crystal, space group, system, theory, remark, formation energy [eV]
tin germanide (SnGe), "R3m, no. 160", "neutral vacancy on the tin sublattice (site 4 of 7), Sn-rich environment, 42 atoms per supercell", PBEsol+D3(BJ), doubtful: it includes the strain energy of another functional's geometry, 1.1
calcium bismuth oxide (CaBi2O6), "P-31m, no. 162", "neutral interstitial helium atom, 27-atom simulation cell, with respect to the elemental phases", GGA-PBEsol, -, 0.7